Computed values

* tetragonal LuCoC (#131): PBEsol density 9.93 g/cm³, energy above competing phases 0 meV/atom, states at Fermi level 0.59 per eV per atom
* BiPaO4 (I41/amd), (101) surface: r²SCAN surface energy 0.8 J/m2
* tetragonal Ti2RuO6 (#141): r²SCAN density 4.65 g/cm³, energy above competing phases 109 meV/atom, cohesive energy 6.14 eV/atom, states at Fermi level 0.22 per eV per atom
* AlPO4 (R3c): r²SCAN bulk modulus 112 GPa [measured: AlPO4 (α-quartz type, P3121): bulk modulus = 29.3 GPa (298 K, adiabatic, Hill average from single-crystal constants, ultrasonic pulse)]
* orthorhombic TaRh2 (#62): r²SCAN density 14.17 g/cm³, cohesive energy 6.90 eV/atom, states at Fermi level 0.424 per eV per atom
* GaSiAsTe (P3m1), no spin: r²SCAN formation energy -0.2 eV/atom
* monoclinic Na2W4O13 (#4): r²SCAN density 6.35 g/cm³, cohesive energy 5.97 eV/atom
* triclinic RuO2(NO2)(NO3) (#2): r²SCAN+rVV10 formation energy -0.4 eV/atom
* rhombohedral Mo3C2 (#167): r²SCAN+DMFT at 600 K with a fixed double counting magnetic ions' share of the states at the poorer edge of the gap by DMFT, taken as 0 if there is no gap or a wide band sets it 0.00 %
* CuPN2 (I-42d), (102) surface: r²SCAN work function 5.5 eV
* monoclinic FeVO(PO4) (#15): r²SCAN+U volume 11 Å³/atom
* monoclinic CoSiTe4 (#4): r²SCAN+rVV10 volume 25 Å³/atom
* monoclinic Bi2S5 (#4): r²SCAN+rVV10 volume 26 Å³/atom
* rhombohedral PbNi2HfO6 (#146): r²SCAN+U volume 12 Å³/atom
* tetragonal Ru3AlSb4 (#118): r²SCAN+rVV10 magnetic moment 0.0 μB/atom
* orthorhombic TiVPd2Si2 (#31): r²SCAN formation energy -0.7 eV/atom